{"formula": "ordered W0.125Mo0.875", "sg": "P4/mmm, tetragonal", "case": "neutral Mo_W defect, 32-atom cell", "xc": "DFT-r2SCAN", "mean outward shift of the defect site's first shell of neighbours [Å]": -0.002, "largest shift of a host atom [Å]": 0.002}
{"formula": "In3Au3PdSn2", "sg": "P3m1", "case": "neutral In vacancy (4-fold site), 36-atom cell", "xc": "DFT-r2SCAN", "mean outward shift of the defect site's first shell of neighbours [Å]": 0.051}
{"formula": "CuIn2", "sg": "I41/acd", "case": "neutral Cu vacancy, 24-atom cell", "xc": "DFT-r2SCAN", "mean outward shift of the defect site's first shell of neighbours [Å]": -0.044, "largest shift of a host atom [Å]": 0.101}
{"formula": "ScMnRh6", "sg": "Pmmm", "case": "neutral Sc vacancy, 32-atom cell", "xc": "DFT-r2SCAN", "mean outward shift of the defect site's first shell of neighbours [Å]": -0.086, "largest shift of a host atom [Å]": 0.103}
{"formula": "ordered Zr0.5Ti0.5Se1.5Te0.5", "sg": "Pm, monoclinic", "case": "neutral Te_Ti defect (next to 6 Se), 24-atom cell", "xc": "r2SCAN+D3(BJ)", "mean outward shift of the defect site's first shell of neighbours [Å]": 0.143, "largest shift of a host atom [Å]": 0.177}
{"formula": "SnGeTe3", "sg": "P-31m, trigonal", "case": "neutral V_Sn defect, 30-atom cell", "xc": "r2SCAN+rVV10", "mean outward shift of the defect site's first shell of neighbours [Å]": -0.107, "largest shift of a host atom [Å]": 0.302}
{"formula": "Fe7Rh", "sg": "Im-3m, cubic", "case": "neutral V_Rh defect, 32-atom cell", "xc": "DFT-r2SCAN", "mean outward shift of the defect site's first shell of neighbours [Å]": -0.157, "largest shift of a host atom [Å]": 0.157}
{"formula": "Ta2Mo4C3", "sg": "C2/m, monoclinic", "case": "neutral V_C defect (next to 2 Mo and 4 Ta), 27-atom cell", "xc": "DFT-r2SCAN", "mean outward shift of the defect site's first shell of neighbours [Å]": -0.002, "largest shift of a host atom [Å]": 0.028}
{"formula": "Cd5Zn5S8Se2", "sg": "Cm", "case": "neutral Zn vacancy (site 2 of 5), 40-atom cell", "xc": "DFT-r2SCAN", "mean outward shift of the defect site's first shell of neighbours [Å]": 0.055, "largest shift of a host atom [Å]": 0.149}
{"formula": "Cd6HgS3Te4", "sg": "R3m", "case": "neutral S vacancy (site 3 of 3), 42-atom cell", "xc": "DFT-r2SCAN", "mean outward shift of the defect site's first shell of neighbours [Å]": -0.139, "largest shift of a host atom [Å]": 0.894}
{"formula": "Zr3InN2", "sg": "P6_3/mmc, hexagonal", "case": "neutral V_Zr defect (3-fold site), 36-atom cell", "xc": "DFT-r2SCAN", "mean outward shift of the defect site's first shell of neighbours [Å]": 0.081, "largest shift of a host atom [Å]": 0.121}
{"formula": "ordered Ta0.5Nb0.5WCo6", "sg": "P3m1, trigonal", "case": "neutral V_W defect (site 2 of 2), 48-atom cell", "xc": "DFT-r2SCAN", "mean outward shift of the defect site's first shell of neighbours [Å]": -0.057, "largest shift of a host atom [Å]": 0.122}